GaAl2BP4 [R3m], biaxially strained by -1.2% in the (0001) plane by hybrid DFT (HSE06) -> calculated smallest direct gap 1.899 eV
CsRb2BiF6 [R3] by hybrid DFT (HSE06) -> calculated smallest direct gap 6.271 eV
Hf3PtSe8 [P-3m1], +1.6% biaxial (0001) strain at constant perpendicular cell length by HSEsol+SOC -> calculated smallest direct gap 1.526 eV
θ-Al2O3 [C2/m], +2% biaxial (001) strain at constant perpendicular cell length by hybrid DFT (HSE06) -> calculated smallest direct gap 6.426 eV [lab value: unstrained Al2O3 (sapphire, R-3c): band gap 9.0 eV (300 K)]
Ag2TiSeTe2 [Cmc21], at the lattice parameters of Ag2SnSeTe2 by hybrid DFT (HSE06) -> calculated smallest direct gap 1.060 eV
TaRuBi [F-43m] by hybrid DFT (HSE06) -> calculated smallest direct gap 1.538 eV
CdScAsSe [R3m] by hybrid DFT (HSE06) -> calculated smallest direct gap 2.819 eV
vacancy-ordered double perovskite Cs2TeBr6 [Fm-3m] by hybrid DFT (HSE06) -> calculated smallest direct gap 3.022 eV
CaSn2O5 [Cmcm] by hybrid DFT (HSE06) -> calculated smallest direct gap 3.356 eV
3C-SiC [F-43m], +2.25% [110]/[001] shear strain by AK13 -> calculated smallest direct gap 5.057 eV [lab value: unstrained SiC (cubic, F-43m): smallest direct gap 6.0 eV (300 K)]
Sr4O3 [P-43m] by BEEF-vdW -> calculated smallest direct gap 0.834 eV
trirutile ZnTa2O6, uniaxially strained by +1.5% along [001] by DFT (r2SCAN) -> calculated smallest direct gap 3.354 eV [lab value: unstrained ZnTa2O6 (Pbcn): band gap 4.36 eV]